formula & space group & case & theory & heat of solution of S on N's site [eV] & heat of solution of S on N's site at saturation [eV] & change of volume by one atom of S on N's site [Å³] \\
\hline
W$_2$N$_3$ & Cm & dilute-limit S incorporation & r2SCAN & 0.32 & 1.64 & 6.2 \\
GaHf$_4$N$_2$ & Cmcm & dilute-limit S incorporation & r2SCAN & -1.87 & 1.14 & 11.8 \\
AlHf$_2$N MAX phase & - & dilute-limit S incorporation & r2SCAN & -1.18 & 1.76 & 10.6 \\